Task: estimate the GGA-PBE result for kalsilite (KAlSiO4) (space group P6_3).
Answer: theoretical energy band gap 4.66 eV

Task: estimate the GGA-PBE result for Fe7Co3Pd3Ni (space group P4mm) (+3.6% biaxial strain in the (001) plane, other dimensions held).
Answer: maximum local spin moment 3.112 μ_B and average in-plane stress (tensile positive) 10.53 GPa

Q: What does PBE+U give for Mg2CrPO6 (space group Cmcm)?
A: The maximum local spin moment is 2.910 μ_B.

Q: What does GGA-PBEsol give for Co3Pd (space group P-6m2)?
A: The lattice parameter a is 2.568 Å, the lattice parameter c is 8.148 Å, the theoretical density is 10.10 g/cm^3 and the mean distance to the closest neighbouring atom is 2.458 Å.

Task: estimate the DFT-LDA result for double perovskite Ba2LuNbO6.
Answer: volume 14.1 A^3/atom

Q: What does PW91 give for AuIn4 (space group Ccce) ([001], [010] shear strain component = +1.5%)?
A: The theoretical energy band gap is 0.00 eV.

Q: What does GGA-PBEsol give for SnGe3 (space group R3m) (+1% biaxial strain in the (0001) plane, other dimensions held)?
A: The average DOS within approximately ±0.2 eV of the Fermi level is 0.075 states/eV per atom, the strain energy is 2.010 meV atom⁻¹ and the average in-plane stress (tensile positive) is 1.381 GPa.

Task: estimate the GGA-PBEsol result for D023 hafnium trialuminide.
Answer: lattice parameter a 3.967 Å, lattice parameter c 17.06 Å, theoretical density 6.418 g/cm^3, mean distance to the closest neighbouring atom 2.806 Å, shortest Hf–neighbor distance in the first coordination shell 2.807 Å and longest Hf bond length in the first coordination shell 2.981 Å
Measurements on it find a = 3.89 Å (TiAl3 type (DO22), high-temperature form) and a density of 6.31 g/cm³ (X-ray).

Q: What does DFT-LDA give for 21R-carborundum (ε_biax = +1.5% in the (11-20) plane)?
A: The hole effective mass (harmonic mean over directions) is 0.661 m_e and the average in-plane stress (tensile positive) is 8.122 GPa.
As measured, unstrained SiC (α, P63mc) has a hole mass of 1 m_e (weighted average).

Task: estimate the GGA-PBE result for Ba3ZrTi2Se9 (space group P4mm).
Answer: average DOS within approximately ±0.4 eV of the Fermi level 0.253 states/eV per atom

Q: What does HSEsol give for MnSe (space group P63/mmc) (remark: not the ground state)?
A: The maximum local spin moment is 4.415 μ_B.

Q: What does PET-OMat-S (machine-learned potential) give for PtLi4 (space group Im-3m)?
A: The volume is 19.6 A^3/atom.

Q: What does PET-MAD-S 1.6 (machine-learned potential) give for Ni2AsBi (space group P-6m2) (ε_biax = +0.75% in the (0001) plane)?
A: The volume is 16.8 A^3/atom.

Q: What does HSE06@PBE give for Ge2CO2 (space group I-4m2)?
A: The theoretical smallest valence-to-conduction band gap at the same k-point is 2.686 eV.

Task: estimate the PBE+U result for FeVBO4 (space group Pnma).
Answer: magnetization M 0.29 μ_B/atom

Q: What does DFT-LDA give for CoCuIn (space group P3m1) (ε_biax = -1% in the (0001) plane)?
A: The average DOS within approximately ±0.2 eV of the Fermi level is 0.723 states/eV per atom, the strain energy is 3.021 meV atom⁻¹ and the average in-plane stress (tensile positive) is -3.511 GPa.